With r²SCAN, we obtain for the H-H pair (H_i–H_i) in alpha-aluminum(III) oxide (charge +2, C1 symmetry, atom: one of the defect's two H, with 1 O as neighbours) a d(H···O) to the closest acceptor that O–H points towards of 1.7 Å, a D···A distance (O–H···O, nearest acceptor faced by the bond) of 2.69 Å and a θ(O-H...O) to the closest acceptor in front of the O-H bond of 174 deg.